compound & case & method & remark & total energy per atom referenced to zero strain [meV atom⁻¹] \\
\hline
B11 TiCu & +1% (100) biaxial strain & DFT (r2SCAN) & doubtful: it includes the strain energy of another functional's geometry & -0.476 \\